Compound & Space group & System & Theory & Remark & Room-temperature resistivity [uOhm cm] \\
\hline
calcium lanthanum nickel arsenide CaLaNi2As2 & P-3m1 & - & r²SCAN & - & 20 \\
NbRhNi2 intermetallic & P4/mmm & - & r²SCAN & - & 9 \\
scandium yttrium phosphide ScY2P & R-3m & - & r²SCAN & - & 81 \\
V6CN5 & Amm2 & - & GGA-PBEsol & - & 18 \\
Ba2SrCaCu intermetallic & P4/mmm & lattice parameters set to Ba2SrCaAg values & r²SCAN & - & 40 \\
C1 Hf1 N1 Ta1 & Pmma & - & r²SCAN & - & 33 \\
hafnium tantalum boride HfTaB4 & Pmmm & - & GGA-PBEsol & - & 8 \\
TaMoAs2 & Imm2 & +2% biaxial strain in the (100) plane & GGA-PBEsol & - & 28 \\
yttrium rhodium boride YRh3B2 & P6/mmm & - & GGA-PBEsol & - & 27 \\
C1 Nb1 Sn1 W1 & P-3m1 & - & r²SCAN & - & 42 \\
Ti2ZnGa intermetallic & I4/mmm & lattice parameters set to Ti2ZnSn values & r²SCAN & - & 32 \\
SrLaAgAl intermetallic & F-43m & lattice parameters set to SrLaAgSn values & GGA-PBEsol & - & 52 \\
C1 N3 Zr4 & Pm & - & GGA-PBEsol & - & 48 \\
Mg6ZnGa intermetallic & Pm-3 & - & r²SCAN & - & 16 \\
platinum iridium silicide Pt3IrSi2 & Cm & - & GGA-PBEsol & doubtful: it relaxed to a cell whose proportions differ from the given one's by over 8% & 3 \\
tantalum zirconium vanadium nitride TaZrVN3 & P-6 & lattice parameters set to TaNbVN3 values & GGA-PBEsol & - & 39 \\
MgHfZn4 intermetallic & P6/mmm & - & r²SCAN & - & 11 \\
Zr2MoCu intermetallic & Fm-3m & - & GGA-PBEsol & - & 19 \\
Ta3Mo intermetallic & Cmcm & - & GGA-PBEsol & - & 14 \\
titanium tantalum nitride TiTaN2 & Pmmn & - & GGA-PBEsol & - & 23 \\
lanthanum platinum copper germanide La2PtCuGe2 & P-6m2 & - & GGA-PBEsol & - & 108 \\
AuZnAl4 intermetallic & I41/amd & lattice parameters set to NiZnAl4 values & GGA-PBEsol & - & 6 \\
scandium palladium gallium germanide Sc3PdGa3Ge2 & P-62m & - & r²SCAN & - & 58 \\
NbPt3 intermetallic & P63/mmc & - & GGA-PBEsol & - & 43 \\
scandium hafnium nitride ScHf2N & Cmmm & lattice parameters set to ScTi2N values & r²SCAN & - & 21 \\
tantalum vanadium boride TaVB4 & P6/mmm & - & GGA-PBEsol & - & 10 \\
ruthenium gallium phosphide Ru2GaP & P4/mmm & lattice parameters set to Ru2AlP values & r²SCAN & - & 6 \\
cobalt niobium silicide Co2NbSi2 & I4/mmm & - & GGA-PBEsol & - & 13 \\
TiNbNi intermetallic & Ima2 & - & r²SCAN & - & 74 \\
ZnTiPt6 intermetallic & P4/mmm & - & r²SCAN & - & 20 \\
Ni3AuSn2 intermetallic & P-3m1 & - & GGA-PBEsol & - & 14 \\
Ba2Au intermetallic & R-3m & - & r²SCAN & - & 50 \\